With HSE06 (partly with r2SCAN force constants) + T-matrix and Boltzmann transport, we obtain for Sn on In's site in ZnInGaO4 (R3m) (ordered model, charge +1, no free-carrier scattering, 1e20 defects/cm³, averaged over directions) (remark: the same calculation in r2SCAN missed its lab check on dopants that give free carriers; the defect's scattering is probably a little low; the real, disordered material conducts heat much less well) a lattice contribution to thermal conductivity at 300 K including boundary scattering with Lb = 20 nm of 5.74 W m⁻¹ K⁻¹, a lattice contribution to thermal conductivity at 300 K including boundary scattering with Lb = 100 nm of 10.4 W m⁻¹ K⁻¹ and a lattice contribution to thermal conductivity at 300 K including boundary scattering with Lb = 1000 nm of 17.7 W m⁻¹ K⁻¹.
With r2SCAN + T-matrix and Boltzmann transport, we obtain for an iridium substitutional on carbon in 3C-silicon carbide (N_defect = 1e20 cm^-3, charge state +1, free-carrier scattering omitted) (remark: this method missed its lab check on dopants that give free carriers) a κL (300 K, defect mass perturbation only) of 166 W m⁻¹ K⁻¹.